Calculated properties

| Crystal | Space group | System | Method | Remark | Result |
|---|---|---|---|---|---|
| LaYNiCu | Amm2 | (010) face, 3.8 Å thick layer | DFT (LDA) | - | DOS within ~0.2 eV of EF 0.997 states/eV per atom |
| LaSc2Rh9 | C2/m | (100) surface, 4.2 Å film | DFT-PBEsol | - | DOS within ~0.2 eV of EF 1.403 states/eV per atom |
| AgIn₃ | P-6m2 | (11-20) face, 6.5 Å thick layer | SCAN+rVV10 | doubtful | DOS within ~0.2 eV of EF 0.364 states/eV per atom |
| Ni₃Te₂Se₄ | C2/m | (110) face, 14.4 Å thick layer | DFT-HSE06 | - | DOS within ~0.2 eV of EF 0.443 states/eV per atom |
| TaRh₅Ga₄ | P4/mmm | (110) face, 8.3 Å thick layer | r²SCAN+SOC | - | DOS within ~0.2 eV of EF 0.488 states/eV per atom |
| Be₂Hf | P6/mmm | (11-20) face, 15.1 Å thick layer | r²SCAN+SOC | - | DOS within ~0.2 eV of EF 0.728 states/eV per atom |
| ScPt2In | P4/mmm | (110) surface, 7.3 Å film | r²SCAN+SOC | - | DOS within ~0.2 eV of EF 0.355 states/eV per atom |
| Sc6Sn2N | Fm-3m | (111) surface, 10.3 Å film | DFT-r2SCAN | - | DOS within ~0.2 eV of EF 1.186 states/eV per atom |
| La₃Pd₂CuIn₃ | P-62m | (10-10) face, 13.2 Å thick layer | SG4 | - | DOS within ~0.2 eV of EF 0.787 states/eV per atom |
| Ti3IrRh2 | P4/mmm | - | HISS | - | DOS within ~0.2 eV of EF 0.590 states/eV per atom |
| Ca₄AlSn₃ | I4/mcm | (101) face, 13.3 Å thick layer | DFT (LDA) | - | DOS within ~0.2 eV of EF 0.323 states/eV per atom |
| GdScGe | I4/mmm | - | DFT-PBEsol | - | DOS within ~0.2 eV of EF 0.838 states/eV per atom; spin polarization ratio near the Fermi energy 14.05 %; maximum site-projected spin moment 7.280 Bohr magnetons |
| CaMgAu₂ | P4/mmm | (110) face, 9.7 Å thick layer | DFT-HSE06 | doubtful | DOS within ~0.2 eV of EF 0.298 states/eV per atom |
| Zr₂TiSi₂ | P4/mbm | (100) face, 3.4 Å thick layer | DFT-PBEsol | - | DOS within ~0.2 eV of EF 1.395 states/eV per atom |
| TaWO4 | Cm | sheet, 2 layers | rVV10 | - | DOS within ~0.2 eV of EF 0.375 states/eV per atom |
| FeCo4Ni4 | I4/mmm | (001) surface, 5.2 Å film | DFT-r2SCAN | - | DOS within ~0.2 eV of EF 0.997 states/eV per atom; spin polarization ratio near the Fermi energy -74.86 %; maximum site-projected spin moment 3.290 Bohr magnetons |